Calculated properties

CCSD(T)//ωB97X-D3(BJ) predicts that the electron-impact fragmentation of ZrF₄(PH₃) gas into the cation ZrF₃(PH₃)⁺ and the atomic anion F⁻ (remark: not checked against measurements) has a thermochemical threshold energy at 0 K of 9.62 eV.

RPBE at r2SCAN's lattice predicts that interstitial O in cubic Y2O3 [Ia-3] (charge +1, C1 symmetry, local vibrational mode: the only one, mainly a stretch of O-O) (remark: its lab check passed, but had no case like this) has a harmonic wavenumber of 973 cm-1.

PBEsol on r2SCAN geometries predicts that vacancy-mediated migration of Si in HfC [Fm-3m] (substitutional on the C site, paired with a C vacancy, chemical potentials limited by the elemental phases or spontaneous vacancy formation, competing compounds neglected) (remark: the same calculation in r2SCAN missed its lab check; diffusion in real samples may be far faster) has an activation energy of diffusion with equilibrium vacancies (Hf-rich) of 2.88 eV and an activation energy of diffusion with equilibrium vacancies (C-rich) of 4.10 eV.

binary-encounter-Bethe (BEB) theory on G0W0 levels//ωB97X-D3(BJ) predicts that gaseous SnF4(NH3) (name: amminetetrafluorotin) (remark: not checked against measurements) has an electron-impact ionization rate coefficient (Maxwellian electrons, kT = 2 eV) of 3.9e-17 m³/s, an electron-impact ionization rate coefficient (Maxwellian electrons, kT = 3 eV) of 6.1e-16 m³/s, an electron-impact ionization rate coefficient (Maxwellian electrons, kT = 5 eV) of 6.6e-15 m³/s and an electron-impact ionization rate coefficient (Maxwellian electrons, kT = 10 eV) of 4.9e-14 m³/s.

r2SCAN ΔSCF on r2SCAN+rVV10 geometries gives a C atom (bonded to H, N and C; one of 2 alike) of intact adsorbed pyridine on hydroxylated α-Al2O3(0001), with 5.1 terminal OH and 5.1 bridging OH per nm² (coverage 0.73 per nm²) (remark: a bond of the surface opens) a core-level C 1s binding energy (from the vacuum level of the adsorbate-free surface, calibrated to one measured line) of 292.11 eV.

r2SCAN predicts that an In atom (bonded to 5 O; to 6 O without the defect; 2.39 Å from the defect) at an O vacancy with one H 3.4 Å away (charge -1; as H on metal; the missing O was bonded to 3 In and 1 Zn; the metals nearest to the vacant site are In at 1.7 Å, In at 2.0 Å, In at 2.4 Å, In at 2.5 Å and Zn at 3.7 Å) in a-InZnO (In:Zn = 5:1) (remark: not checked against measurements; a learned potential made the glass; the structure isn't a minimum in HSE06; it may ionize in a larger cell; metals trap two of the electrons, and in HSE06 such forms are almost never as stable as charge +1; without the cell's charged background, about 0.2 eV higher per unit of positive charge; with the core hole its sign may differ) has an initial-state In 1s binding-energy shift (relative to its element's mean in the defect-free film) of 0.09 eV and an initial-state In 1s binding-energy shift (relative to the same atom without the defect) of 0.34 eV.

optB88-vdW//rev-vdW-DF2 gives adsorbed N₂O on Rh(111) with preadsorbed O at 9.9 atoms/nm² (in-plane cell area 1.01 nm²) (remark: the same calculation in rev-vdW-DF2 missed its lab check on clean surfaces; the search may have missed a lower arrangement of the layer) an adsorption energy (negative if bound) of -0.30 eV.

one-shot HSE06 on r2SCAN+rVV10 orbitals and geometries predicts that the 7-cation-layer free-standing (0001) slab of hexagonal wurtzite ZnO (P63mc) (2 × 2, OH⁻ and H⁺ adsorbed on the positive and negative faces respectively, 2 of each per cell, 1 Be for Zn per 36 Å² cell in the outermost cation layer on the negative side) (remark: not checked against measurements; sensitive to the arrangement of H; the k-mesh can miss a band edge) has an ionisation energy (polarization's positive face) of 5.31 eV, an ionisation energy (polarization's negative face) of 5.67 eV, an electron affinity (polarization's positive face) of 2.66 eV, an electron affinity (polarization's negative face) of 3.02 eV and a computed band gap (counting any surface states) of 2.65 eV.

r2SCAN predicts that an O atom (bonded to 2 Ga at 1.77 to 1.79 Å) in a-InGaO (In:Ga = 1:1) (quenched sample no. 8, free of defects) (remark: such values missed their lab check; a learned potential made the glass) has a quadrupole coupling C_Q of ¹⁷O of -5.49 MHz and a field-gradient asymmetry η of 0.62.

ωB97M-V/C-PCM//B3LYP-D4 predicts that the aqueous cleavage of the Ti-N bond of TiF3-NHTi(OH)3 (a cluster model of the oxidised surface of a nitride of Ti) by F⁻ (3 further explicit waters, etchant at 1 mol/L, a path on which the metal first binds the new group) (remark: this method missed its lab check; the change with temperature is unreliable; the metal has fewer neighbors than in many solids, so may react far more easily than its film; the metal may hold too few waters; ωB97M-V's barriers on metals are below measured ones; forms with a further bridge, which can be much lower, were left out) has a log10 of the Eyring rate per bond in s⁻¹ (80 °C, 1 mol/L of etchant) of 7.3.

PBEsol on r2SCAN geometries gives indium in place of an tantalum atom in amorphous Ta₅₀N₃₂O₁₈ (site average) (remark: not checked against measurements; a learned potential made the glass; sites were chosen for an easy hop of the host's atom) a barrier to hop into a neighbouring Ta vacancy of 1.15 eV.

r2SCAN predicts that an In atom (bonded to 5 O; 3.37 Å from the defect) at an O vacancy (charge 0; the missing O was bonded to 1 In and 2 Zn; nearest metals Zn at 1.8 Å, In at 1.8 Å, Zn at 1.8 Å, In at 3.4 Å and In at 3.4 Å) in a-In–Ga–Zn–O with cation ratio In:Ga:Zn = 1:3:2 (remark: such values missed their lab check, which had only other elements; a learned potential made the glass) has a quadrupole coupling C_Q of ¹¹⁵In of -221 MHz and a field-gradient asymmetry η of 0.62.

ωB97X-D3(BJ) predicts that the gas-phase ligand exchange Sc(Me-amd)3 + AlH3 → ScH(Me-amd)2 + AlH2(Me-amd) (Me-amd: N,N'-dimethylacetamidinate) has a reaction entropy at 298 K and 1 bar of 34.6 J/(mol K) and a zero-point contribution to the reaction enthalpy of 4.4 kJ/mol.

LDA on r2SCAN+rVV10 geometries gives an antipolar Pbca ZrO₂ (001) slab in vacuum (6 cation layers) (indexed with a = 10.1 Å, b = 5.3 Å, c = 5.1 Å, no adsorbates, Sr-doped in the first cation layer, 1 Sr on Zr sites and 1 O vacancy per 53 Å² cell) (remark: not checked against measurements) a solution energy (taking up rock-salt SrO and giving off monoclinic ZrO2) of -1.072 eV per Sr and a change on doping in the vacuum-level step (face near the dopants minus far face) of -0.58 eV.

PBEsol on r2SCAN geometries gives a substitutional Cd impurity at the Ta site in TaSi₂ [P6₂22] (remark: not checked against measurements) a solution energy (against bulk Cd and bulk Ta) of 4.37 eV.

rev-vdW-DF2 gives CH₃O adsorbed on Ru(0001) already carrying 9.8 CO adsorbates per square nanometre (in-plane cell area 1.02 nm²) (remark: this method missed its lab check on clean surfaces) a formation energy (against CH4(g), H2O(g) and H2(g)) of 0.22 eV and a change in adsorption energy from the clean surface (positive if weaker) of -0.12 eV.

DD-PBE0 on HSE06 geometries gives a Si–P defect pair (Si_In–P_In) in InP (charge +2, spin 1/2, about Cs symmetry, nucleus: In with 4 P at 2.54 to 2.62 Å, 2.62 Å from the atom with the most spin, mean of 2 alike) a net spin on the atom (in its Voronoi cell) of 0.005 electrons.

HSE06 gives a F–B defect pair (Fᵢ–B_C) in 4H-SiC (4H polytype, charge -1, spin 1/2, on the quasi-cubic site of C, about Cs symmetry, nucleus: Si with 3 C at 1.87 to 1.90 Å and 1 B at 1.91 Å, 1.91 Å from the atom with the most spin) (remark: this charge is never the stable one; the isotropic part lacks core polarization) a principal ²⁹Si hyperfine value (smallest in size) of -11.2 MHz, a principal ²⁹Si hyperfine value (middle in size) of -11.8 MHz and a principal ²⁹Si hyperfine value (largest in size) of -36.2 MHz.

r2SCAN+rVV10 gives Al_2 on clean C54 TiSi₂(001) (most stable structure located, not reacted with the substrate) (remark: this method missed its lab check; rests on an intact structure that is metastable against reacting with the surface; the thin slab distorts; the surface is metastable, as it has a lower form) a binding energy per atom against isolated adatoms (positive if bound) of 0.32 eV and an energy to detach one atom as an isolated adatom of 0.64 eV.

PBEsol on r2SCAN geometries gives an extra Ga atom in amorphous SiO2 with one OH group to six Si (charge +2, Fermi level at mid-gap, mean over cells' lowest sites) (remark: not checked against measurements; the glass is a bond-switching model) a solution energy (against bulk Ga) of 3.36 eV and a solution energy (against a free Ga atom) of 0.30 eV.

HSE06 gives a substitutional Be impurity at the Ga site in monoclinic Ga₂O₃ (Ga site in a shell of 4 O, mean radius 1.84 Å, charge states +1 and 0 with net moments of 2 μB and 1 μB respectively) (remark: the same atoms are lower as another defect; such values missed their lab check) an effective phonon energy (charge +1, along the +1/0 configuration coordinate) of 35 meV, a relaxation energy (charge 0, from the geometry of charge +1) of 1.30 eV, a Huang Rhys factor (charge 0, from the geometry of charge +1) of 30, an effective phonon energy (charge 0, along the +1/0 configuration coordinate) of 38 meV and an emission width at 0 K (electron capture at charge +1) of 0.53 eV.

r2SCAN predicts that an O atom (bonded to 1 In, 1 Ga and 2 Zn; 2.59 Å from the defect) at an O vacancy with one H 2.4 Å away (charge -1; as H on metal; the missing O was bonded to 1 In, 1 Ga and 2 Zn; the metals nearest to the vacant site are Zn at 1.5 Å, Zn at 1.6 Å, In at 2.0 Å, Ga at 3.0 Å and Ga at 3.6 Å) in amorphous In-Ga-Zn oxide (In:Ga:Zn = 1:1:2) (remark: not checked against measurements; a learned potential made the glass; it may ionize in a larger cell; metals trap two of the electrons, and in HSE06 such forms are almost never as stable as charge +1; includes a lasting rearrangement of the glass; without the cell's charged background, about 0.2 eV higher per unit of positive charge; with the core hole its sign may differ) has an initial-state O 1s binding-energy shift (relative to its element's mean in the defect-free film) of 0.01 eV and an initial-state O 1s binding-energy shift (relative to the same atom without the defect) of 0.27 eV.

PBEsol ΔSCF on r2SCAN+rVV10 geometries predicts that a surface Ge atom (bonded to 3 Ge, and to Mo of the adsorbate; 1.8 Å below the adsorbate-free surface's top heavy atom) beside the adsorbed product of the step MoO2Cl* → MoO2* + Cl* (earlier: MoO2Cl2 dissociates at its bond to Cl) on p(2×2) asymmetric-dimer reconstruction of clean Ge(100) (at a coverage of 0.78/nm²) (remark: its lab check passed, but had no case like this; a 3p hole stands in for the 3d one; the product may have lower forms) has a core-level Ge 3d5/2 binding energy (from the vacuum level of the adsorbate-free surface, calibrated to one measured line) of 33.58 eV and a core-level Ge 3d5/2 binding-energy shift (relative to the substrate's own line) of -0.24 eV.

LDA on r2SCAN+rVV10 geometries predicts that a short-circuited Nb(110)/Hf₀.₅Zr₀.₅O₂(001)/Nb(110) capacitor with a polar Pca2_1 film (8 cation planes thick, ordered alloy, bcc Nb strained to fit the film, abrupt single-domain model, polarization counted from cubic fluorite, polarized from bottom to top, with one O moved from the film's outermost layer into the electrode at the bottom interface, one per 79 Å², neutral cell) (remark: the same calculation in r2SCAN+rVV10 missed its lab check) has an energy to move that O into the electrode of 0.65 eV.